Within r2SCAN meta-GGA, 1H-CaAlSi is found to have a field gradient Vzz (Ca) of 0.67 ×10²¹ V/m², a field gradient's asymmetry (Ca) of 0.00, a quadrupole coupling size (Ca) of 0.660 MHz, a highest NQR line (Ca) of 0.141 MHz, a field gradient Vzz (Al) of 1.01 ×10²¹ V/m² and a field gradient's asymmetry (Al) of 0.00.
La2Cu3Zn5 [P-4m2] was studied in r2SCAN meta-GGA, where its field gradient Vzz (La) equals 3.49 ×10²¹ V/m², its field gradient's asymmetry (La) equals 0.49, its quadrupole coupling size (La) equals 17.4 MHz and its highest NQR line (La) equals 3.63 MHz.
Within r2SCAN meta-GGA, NaAcTc2O8 [I-4] is found to have a field gradient Vzz (Na) of -0.028 ×10²¹ V/m², a field gradient's asymmetry (Na) of 0.00, a quadrupole coupling size (Na) of 0.071 MHz, a highest NQR line (Na) of 0.036 MHz, a field gradient Vzz (Ac) of -8.76 ×10²¹ V/m² and a field gradient's asymmetry (Ac) of 0.00.
Mn4Co2GeSi [P-4m2] was studied in r2SCAN meta-GGA, where its field gradient Vzz (Co) equals -0.65 ×10²¹ V/m², its field gradient's asymmetry (Co) equals 0.26, its quadrupole coupling size (Co) equals 6.64 MHz, its highest NQR line (Co) equals 1.41 MHz, its field gradient Vzz (Ge) equals 1.12 ×10²¹ V/m² and its field gradient's asymmetry (Ge) equals 0.00.
Ra3PbO4 [C2/m] was studied in r2SCAN meta-GGA, where its field gradient Vzz (Pb) equals -37.0 ×10²¹ V/m² and its field gradient's asymmetry (Pb) equals 0.88.
YNiCuGa2 [I-4m2] was studied in r2SCAN meta-GGA, where its field gradient Vzz (Cu) equals 0.46 ×10²¹ V/m², its field gradient's asymmetry (Cu) equals 0.00, its quadrupole coupling size (Cu) equals 2.45 MHz, its highest NQR line (Cu) equals 1.23 MHz, its field gradient Vzz (Ga) equals 3.75 ×10²¹ V/m² and its field gradient's asymmetry (Ga) equals 0.65.
Within r2SCAN meta-GGA, Ba2Pd6AlAs [R-3m] is found to have a field gradient Vzz (Ba) of -5.15 ×10²¹ V/m², a field gradient's asymmetry (Ba) of 0.00, a quadrupole coupling size (Ba) of 29.4 MHz, a highest NQR line (Ba) of 14.7 MHz, a field gradient Vzz (Al) of -5.64 ×10²¹ V/m² and a field gradient's asymmetry (Al) of 0.00.
Pt2PdGa [Fmmm] was studied in r2SCAN meta-GGA, where its field gradient Vzz (Pd) equals 4.86 ×10²¹ V/m², its field gradient's asymmetry (Pd) equals 0.83, its quadrupole coupling size (Pd) equals 77.5 MHz, its highest NQR line (Pd) equals 21.1 MHz, its field gradient Vzz (Ga) equals -4.00 ×10²¹ V/m² and its field gradient's asymmetry (Ga) equals 0.45.